Task: estimate the r2SCAN result for Ti4Sr3NaO12 [No. 229].
Answer: bulk elastic modulus 183 GPa

Task: estimate the r2SCAN result for Nb2Si3Te [No. 99].
Answer: bulk elastic modulus 141 GPa

Task: estimate the r2SCAN+U result for MoBa2O5 [No. 62].
Answer: bulk elastic modulus 85 GPa

Task: estimate the r2SCAN result for TaMoO4 [Cmmm].
Answer: bulk elastic modulus 233 GPa

Task: estimate the r2SCAN result for lithium gallium nitride (Li3GaN2) [No. 206].
Answer: bulk elastic modulus 108 GPa

Task: estimate the r2SCAN result for NdPrF6 [No. 150].
Answer: bulk elastic modulus 122 GPa

Q: What does r2SCAN+rVV10 give for InZn4Na3F12 [No. 204]?
A: The bulk elastic modulus is 88 GPa.

Q: What does r2SCAN+U+rVV10 give for manganese(II) hexafluoroarsenate (Mn(AsF6)2) [No. 148]?
A: The bulk elastic modulus is 22 GPa.

Q: What does r2SCAN give for Al13Mo5 [No. 12]?
A: The bulk elastic modulus is 154 GPa.

Q: What does r2SCAN give for vacancy-ordered double perovskite Cs2TeCl6 [Fm-3m]?
A: The bulk elastic modulus is 12 GPa.

Task: estimate the r2SCAN result for Zr10ON10 [P1].
Answer: bulk elastic modulus 228 GPa

Task: estimate the r2SCAN result for Cr2B9P13 [No. 38].
Answer: bulk elastic modulus 146 GPa

Q: What does r2SCAN+rVV10 give for NiRhBi4 [P2/m]?
A: The bulk elastic modulus is 89 GPa.

Q: What does r2SCAN give for Mg4CsAs3 [No. 123]?
A: The bulk elastic modulus is 30 GPa.

Task: estimate the r2SCAN+rVV10 result for BiInO4H2 [No. 8].
Answer: bulk elastic modulus 85 GPa

Q: What does r2SCAN give for Pd21Rh3Y8 [No. 187]?
A: The bulk elastic modulus is 140 GPa.

Task: estimate the r2SCAN+rVV10 result for MgVS2 [R-3m].
Answer: bulk elastic modulus 89 GPa

Task: estimate the r2SCAN+U result for NaCuO2 [Cmcm].
Answer: bulk elastic modulus 56 GPa

Q: What does r2SCAN give for ThTb6Se8 [No. 225]?
A: The bulk elastic modulus is 75 GPa.

Q: What does r2SCAN give for HfBe4N4 [No. 160]?
A: The bulk elastic modulus is 210 GPa.

Task: estimate the r2SCAN+rVV10 result for Ac2LiNaO2Te2 [No. 129].
Answer: bulk elastic modulus 52 GPa

Q: What does r2SCAN give for LaSiO3 [No. 14]?
A: The bulk elastic modulus is 119 GPa.

Task: estimate the r2SCAN result for Mn6Ni16Si7 [Fm-3m].
Answer: bulk elastic modulus 180 GPa

Q: What does r2SCAN give for Sc4TeS5 [No. 12]?
A: The bulk elastic modulus is 58 GPa.